Calculated properties

We ran r²SCAN+rVV10 on the removal of one surface atom as H2O(g) on initially clean rutile TiO2(110) with 1.7 adsorbed HF molecules per nm² (lateral cell area of 1.15 nm²) (remark: not checked against measurements; a rebuilt layer, which a real surface needn't reach; an upper bound; sensitive to the slab's thickness) and found that its energy of removal at the most favourable site found, using surface ligands where any are needed is 1.33 eV.

We ran HSE06//r²SCAN+rVV10 on the removal of one surface atom as H2O(g) on initially bare amorphous Al2O3 surface at an adsorbed HCl coverage of 7.2 nm⁻² (lateral cell area of 1.11 nm²) (remark: not checked against measurements; a rebuilt layer, which a real surface needn't reach; an upper bound; one patch of a glass that a learned potential made) and found that its energy of removal at the most favourable site found, using surface ligands where any are needed is 1.13 eV.

When the removal of one surface atom as AgCl(g) on initially clean Ag(111) after adsorption of 20.8 Cl atoms per nm² (lateral cell area of 0.86 nm²) is calculated with rev-vdW-DF2//r²SCAN+rVV10 (remark: not checked against measurements; a rebuilt layer, which a real surface needn't reach; an upper bound), the energy of removal at the most favourable site found, using surface ligands where any are needed is 1.98 eV.

When the removal of one surface atom as SiF4(g) on initially adsorbate-free β-Si3N4(0001) surface in a rearranged configuration, with N atoms replaced at an areal density of 5.3 nm⁻², each by 3 F (lateral cell area of 1.50 nm²) is calculated with RPBE//r²SCAN+rVV10 (remark: not checked against measurements; a rebuilt layer, which a real surface needn't reach; an upper bound), the energy of removal at the most favourable site found, using surface ligands where any are needed is 0.58 eV.

We ran rev-vdW-DF2//r²SCAN+rVV10 on the removal of one surface atom as SiF(g) on Si0.5Ge0.5(100)-(2×1), with one H on each dimer atom, after replacing 0.8 H per nm² by F (lateral cell area of 1.23 nm²) (remark: not checked against measurements; an upper bound; one random arrangement of the alloy) and found that its energy of removal at the most favourable site found, using surface ligands where any are needed is 5.54 eV.

When the removal of one surface atom as MgF2(g) on HF-covered MgO(100) (11.4 HF/nm², initially bare) (lateral cell area of 1.41 nm²) is calculated with HSE06//r²SCAN+rVV10 (remark: not checked against measurements; a rebuilt layer, which a real surface needn't reach; an upper bound), the energy of removal at the most favourable site found, using surface ligands where any are needed is 5.02 eV.

We ran HSE06//r²SCAN+rVV10 on the removal of one surface atom as SiH2(g) on H-covered Si(111) at 3.9 H atoms/nm², starting from the clean (2×2) reconstruction with adatoms and rest atoms (lateral cell area of 1.53 nm²) (remark: not checked against measurements; an upper bound) and found that its energy of removal at the most favourable site found, using surface ligands where any are needed is 4.90 eV.

We ran HSE06//r²SCAN+rVV10 on the removal of one surface atom as ZnCl2(g) on hydroxylated wurtzite ZnO(0001) (5.6 bridging OH nm⁻²) after Cl substitution of 3.7 OH nm⁻² (lateral cell area of 1.08 nm²) (remark: not checked against measurements; an upper bound; the polar slab has an unscreened field) and found that its energy of removal at the most favourable site found, using surface ligands where any are needed is 3.19 eV.

When the removal of one surface atom as LaBr3(g) on restructured hydroxylated hexagonal La2O3(0001) carrying OH, following ligand exchange of 7.5 OH nm⁻² for Br (lateral cell area of 1.20 nm²) is calculated with RPBE//r²SCAN+rVV10 (remark: not checked against measurements; a rebuilt layer, which a real surface needn't reach; an upper bound), the energy of removal at the most favourable site found, using surface ligands where any are needed is 3.86 eV.

We ran RPBE//r²SCAN+rVV10 on the removal of one surface atom as SiH2(g) on 4H-SiC(0001), with one H on each top Si atom, after adsorbing 6.1 H per nm² (0.98 nm² cell) (remark: not checked against measurements; a rebuilt layer, which a real surface needn't reach; an upper bound; on the hexagonally stacked one of this polytype's two terraces) and found that its energy of removal at the most favourable site found, using surface ligands where any are needed is 3.05 eV.

We ran RPBE//r²SCAN+rVV10 on the removal of one surface atom as AlO(g) on bare NiAl(110) following oxygen adsorption, 1.1 × 10¹⁴ cm⁻² O added (lateral cell area of 0.92 nm²) (remark: not checked against measurements; an upper bound) and found that its energy of removal at the most favourable site found, using surface ligands where any are needed is 5.52 eV.

We ran RPBE//r²SCAN+rVV10 on the removal of one surface atom as AlH3(g) on initially clean Al(111) after adsorption of 3.6 H atoms per nm² (lateral cell area of 0.83 nm²) (remark: not checked against measurements; an upper bound) and found that its energy of removal at the most favourable site found, using surface ligands where any are needed is 0.76 eV.

When the removal of one surface atom as NH3(g) on HCl-covered GaN(10-10) (6.1 HCl/nm², initially bare) (lateral cell area of 0.99 nm²) is calculated with RPBE//r²SCAN+rVV10 (remark: not checked against measurements; an upper bound), the energy of removal at the most favourable site found, using surface ligands where any are needed is 3.58 eV.

We ran HSE06//r²SCAN+rVV10 on the removal of one surface atom as InCl3(g) on initially bare amorphous InGaZnO4 surface at an adsorbed HCl coverage of 6.0 nm⁻² (lateral cell area of 1.16 nm²) (remark: not checked against measurements; a rebuilt layer, which a real surface needn't reach; an upper bound; one patch of a glass that a learned potential made) and found that its energy of removal at the most favourable site found, using surface ligands where any are needed is 2.53 eV.

We ran r²SCAN+rVV10 on the removal of one surface atom as MoF6(g) on initially bare Mo(110), after adsorbing 7.2 F per nm² (0.84 nm² cell) (remark: not checked against measurements; an upper bound) and found that its energy of removal at the most favourable site found, using surface ligands where any are needed is 9.49 eV.

We ran r²SCAN+rVV10 on the removal of one surface atom as InCl3(g) on HCl-covered InP(110) (2.0 HCl/nm², initially bare) (lateral cell area of 1.47 nm²) (remark: not checked against measurements; an upper bound) and found that its energy of removal at the most favourable site found, using surface ligands where any are needed is 3.94 eV.